Simulation summary

clean Co(0001), ordered monolayer of the phosphonic acid C12H24F3O3P (R-PO(OH)2 → RPO3H* + ½ H2, R = 12,12,12-trifluorododecyl), 4.76 molecules per nm², 1 per cell by optB88-vdW on rev-vdW-DF2 geometries (remark: not checked against measurements; uncertain by about 0.2 μB) => m_spin(coated FM slab) − m_spin(uncoated FM slab) 0.0 μB per molecule